Calculated properties

hydroxylated α-Al₂O₃ (0001) facet with bridge-bonded OH at a surface concentration of 15.3/nm², Zn atom (in C2H5Zn; bonded to C, and to 3 O of the surface) of the adsorbed product of the step O-H* + ZnEt2 → O-ZnEt* + C2H6, adsorbate coverage of 0.73 per nm² | r²SCAN+rVV10 (remark: the product may have lower forms) | r(Zn-C) 1.93 Å | d_min(Zn_ads–O_surf) 1.85 Å | maximum bond length r_max(Zn–O_surf) 2.28 Å | height h above the top non-H atom of the adsorbate-free slab 1.5 Å
amorphous InGaZnO4 with 6.9 OH per nm², Zn atom (in C2H5Zn; bonded to C, and to 2 O of the surface) of the adsorbed product of the step O-H* + ZnEt2 → O-ZnEt* + C2H6, coverage 0.86 per nm² | r²SCAN+rVV10 (remark: one small patch, and a learned potential made the glass; the surface is metastable, as it has a lower form; the product may have lower forms) | r(Zn-C) 1.93 Å | d_min(Zn_ads–O_surf) 1.87 Å | maximum bond length r_max(Zn–O_surf) 2.12 Å | height h above the top non-H atom of the adsorbate-free slab 1.0 Å
hydroxylated wurtzite ZnO(0001) surface with 5.6 OH per nm² in bridge sites, Zn atom (in C2H5O3Zn; bonded to C, and to 2 O of the surface) of the adsorbed product of the step O-ZnEt* + O3 → O-Zn(CH2CH2-OOOH)* (earlier: ZnEt2 binds at O-H and loses Et as C2H6), adsorbate coverage of 0.92 per nm² | r²SCAN+rVV10 (remark: the slab has an unscreened polarization field; the product may have lower forms) | r(Zn-C) 1.96 Å | d_min(Zn_ads–O_surf) 1.87 Å | maximum bond length r_max(Zn–O_surf) 2.02 Å | height h above the top non-H atom of the adsorbate-free slab 1.3 Å
clean NiAl(110), Zn atom (in CH3Zn; bonded to C, and to 2 Ni and Al of the surface) of reacted ZnMe2 (split into CH3Zn (on Al and Ni) and CH3 (on Al and Ni)), adsorbate coverage of 1.08 per nm² | r²SCAN+rVV10 (remark: other products may be lower) | r(Zn-C) 1.94 Å | length of the Zn-Ni bond to the substrate 2.47 Å | length of the Zn-Al bond to the substrate 2.74 Å | height h above the top non-H atom of the adsorbate-free slab 1.9 Å
uncovered (111) face of iridium, Zn atom (in C2H5Zn; bonded to C, and to 3 Ir of the surface) of reacted ZnEt2 (split into C2H5Zn (on Ir) and C2H5 (on Ir)), adsorbate coverage of 0.98 per nm² | r²SCAN+rVV10 (remark: other products may be lower) | r(Zn-C) 1.95 Å | d_min(Zn_ads–Ir_surf) 2.58 Å | maximum bond length r_max(Zn–Ir_surf) 2.64 Å | height h above the top non-H atom of the adsorbate-free slab 2.1 Å
gaseous diisopropylzinc (Zn(iPr)2), Zn atom (bonded to 2 C), isolated molecule | r²SCAN+rVV10 | r(Zn-C) 1.94 Å